First-principles data

compound, symmetry, case, theory, remark, result
CdZn3O4, R3m, "-2.4% biaxial strain in the (11-20) plane, other dimensions held", r2SCAN+D3(BJ)-ATM, -, strain energy E_s 14.76 meV per atom; mean in-plane stress σ_∥ (positive = tensile) -7.986 GPa
AlBP2, P-4m2, "(001)-plane biaxial strain: +1%, cell clamped out of plane", DFT (PBEsol), -, strain energy E_s 2.388 meV per atom; mean in-plane stress σ_∥ (positive = tensile) 2.455 GPa
Cd2HfO4, C2/m, "(001)-plane biaxial strain: +2.25%, cell clamped out of plane", DFT (r2SCAN), -, strain energy E_s 9.193 meV per atom; mean in-plane stress σ_∥ (positive = tensile) 4.594 GPa
BaBi2O4, C2/m, "+2.4% biaxial strain in the (100) plane, other dimensions held", r2SCAN+D3(BJ)-ATM, -, strain energy E_s 5.376 meV per atom; mean in-plane stress σ_∥ (positive = tensile) 1.770 GPa
2H delafossite copper aluminum oxide, -, under uniaxial strain of -3% in the [1-100] direction, DFT (PBEsol), -, strain energy E_s 8.539 meV per atom; uniaxial tensile stress (negative in compression) -8.700 GPa
Ge3SeTe2, P3m1, "(0001)-plane biaxial strain: +2.4%, cell clamped out of plane", DFT (LDA), -, strain energy E_s 11.72 meV per atom; mean in-plane stress σ_∥ (positive = tensile) 3.026 GPa
Cd2Sc3InO8, R-3m, -2.4% equibiaxial strain in (0001), SevenNet-0 (machine-learned potential), -, strain energy E_s 11.08 meV per atom; mean in-plane stress σ_∥ (positive = tensile) -5.492 GPa
InGa2TeSe2, P3m1, +1.2% biaxial strain in the (0001) plane, rVV10, -, strain energy E_s 1.992 meV per atom; mean in-plane stress σ_∥ (positive = tensile) 0.892 GPa
stannite CZTS, -, "uniaxially strained by +3% along [100], zero transverse strain", DFT (PBEsol), -, strain energy E_s 5.487 meV per atom; uniaxial tensile stress (negative in compression) 2.988 GPa
Mg2CoSn, P63/mmc, under uniaxial strain of +1% in the [11-20] direction, SevenNet-0 (machine-learned potential), -, strain energy E_s 0.360 meV per atom; uniaxial tensile stress (negative in compression) 0.603 GPa
GaGeP, P3m1, +1.5% shear strain between [0001] and [11-20], BLYP, -, strain energy E_s 0.665 meV per atom; shear stress component 0.612 GPa
Zr2PdSb3, P-4m2, +1.5% equibiaxial strain in (001), PET-OMat-S (machine-learned potential), -, strain energy E_s 4.262 meV per atom; mean in-plane stress σ_∥ (positive = tensile) 1.936 GPa
ordered Cd0.625Hg0.375S, P3m1, "(0001)-plane biaxial strain: -3%, cell clamped out of plane", r2SCAN+D3(BJ)-ATM+SOC, -, strain energy E_s 20.86 meV per atom; mean in-plane stress σ_∥ (positive = tensile) -4.672 GPa
MgNiO2, I41/amd, +1% equibiaxial strain in (001), MACE-MPA-0 (machine-learned potential), not the ground state, strain energy E_s 1.625 meV per atom; mean in-plane stress σ_∥ (positive = tensile) 2.660 GPa
NaYIn2Br6, R3, shear strain of +5.4% between the [0001] and [11-20] directions, r2SCAN+rVV10+SOC, -, strain energy E_s 2.031 meV per atom; shear stress component 0.333 GPa
molybdenum trioxide-II, -, under uniaxial strain of +0.75% in the [001] direction, rVV10, -, strain energy E_s 0.073 meV per atom; uniaxial tensile stress (negative in compression) 0.239 GPa